When Al at the Σ7 (321)[-111] symmetric tilt grain boundary in fcc Cu (1.05 solute atoms per nm²) is calculated with DFT (PBEsol) (remark: the same calculation in r2SCAN missed its lab check), the segregation energy from its most stable site in bulk Cu (negative if bound) (most stable site) is -0.18 eV.